crystal	symmetry	case	functional	remark	result
TaCo6Al5	Cmmm	neutral Co vacancy (8-fold site), 36-atom cell, from the pure elements	GGA-PBEsol	-	E_form 1.14 eV
Ag2CuSbSe4	I-42m	-	r²SCAN	-	lattice constant a 5.755 Å; lattice constant c 12.45 Å
Ti2VSn	P4/mmm	-	r²SCAN	doubtful: it includes the strain energy of another functional's geometry	formation energy -0.24 eV per atom
TaAg5Pt3	Imm2	-	GGA-PBEsol	-	formation energy -0.09 eV per atom
LiF2H	R-3m	neutral H vacancy, 32-atom cell, from the pure elements	HSE06	doubtful: it includes the strain energy of another functional's geometry	E_form 4.19 eV
Rb2SrSn2Se4	C2/m	(010)-oriented surface, 4.2 Å slab	HISS	doubtful: it includes the strain energy of another functional's geometry	E_surf 0.24 J/m2
ScAu3	Pmmn	(001)-oriented surface, 5.0 Å slab	HSE06	doubtful: it includes the strain energy of another functional's geometry	E_surf 0.90 J/m2
Zr2SnSiTe2	P-4m2	Ta substituting for Zr, 1 in 8	r²SCAN	-	lattice constant a 3.916 Å; lattice constant c 8.840 Å; average bond length at the dopant site (9 nearest neighbors) 2.967 Å; relative change in volume per atom -1.042 %
ordered InP0.75Sb0.25	R3m	(11-20)-oriented surface, 6.4 Å slab	HSE06	-	electron affinity (EA) 4.33 eV
GeSi7C7Sn	Cm	neutral vacant carbon site (site 5 of 7), simulation box of 48 atoms	r²SCAN	-	mean density of states in a window of roughly ±0.4 eV centred on EF 0.021 states/eV per atom
Mg6CoNiO8	P4/mmm	neutral vacant oxygen site (next to 6 Mg), 32-atom host supercell, chemical potentials taken from the elemental phases	GGA-PBEsol	-	E_form 6.35 eV
Zn4Cd3InGa4	I4mm	-	LDA	doubtful: it includes the strain energy of another functional's geometry	formation energy 0.09 eV per atom
La2Ir3Ni	R-3m	-	r²SCAN	-	density 13.78 g/cm^3; mean nearest-neighbour distance 2.782 Å; lattice constant a 5.484 Å; lattice constant c 12.67 Å; mean nearest-neighbour (NN) distance of iridium for a coordination number of 6 2.708 Å
KAg3CdC6N6	P312	neutral Ag vacancy, 34-atom cell	HSEsol	-	calculated largest energy gap near the Fermi level 2.428 eV; calculated HOMO-LUMO gap 0.735 eV; net μ_spin per cell 1 Bohr magnetons; maximum spin magnetic moment on a single atom 0.210 Bohr magnetons
Sr2PtH4	I4/mmm	-	HSE06	-	calculated largest energy gap near the Fermi level 1.388 eV; calculated HOMO-LUMO gap 1.388 eV
TaPd	P4/nmm	Ga substituting for Ta, 1 in 16	HSE06	-	energy of substitution -0.17 eV
Sr2PtAuN	P4/mmm	neutral vacant strontium site, 30-atom host supercell, chemical potentials taken from the elemental phases	r²SCAN	-	E_form 2.60 eV
WAs2	C2/m	chromium at the tungsten position, 1 out of 12	r²SCAN	-	lattice constant a 9.090 Å; lattice parameter b 3.363 Å; lattice constant c 7.682 Å; average bond length at the dopant site (11 nearest neighbors) 2.823 Å; relative change in volume per atom 0.031 %
CsAgCl3	I4/mmm	neutral vacant chlorine site (5-fold site), 40-atom host supercell, chemical potentials taken from the elemental phases	r²SCAN	doubtful	E_form 0.80 eV
LaZn3N3	P63/mmc	neutral Zn vacancy (3-fold site), 42-atom cell	r²SCAN	-	average outward displacement of the defect's nearest neighbors 0.201 Å; largest displacement of a host atom 0.201 Å
ZrTiS2Se2	Cm	-	r2SCAN+D3(BJ)	-	atomic volume 22.6 A^3/atom
PdAu4Ag3	I4/mmm	(100)-oriented surface, 8.1 Å slab	HSE06	doubtful: it includes the strain energy of another functional's geometry	E_surf 0.98 J/m2
CdSnBi2	I-42d	(110) surface, 7.1 Å film	mBEEF	-	work function 4.58 eV
Fe3GaAl2	P4/mmm	-	GGA-PBEsol	-	mean density of states in a window of roughly ±0.4 eV centred on EF 1.116 states/eV per atom; maximum spin magnetic moment on a single atom 0.786 Bohr magnetons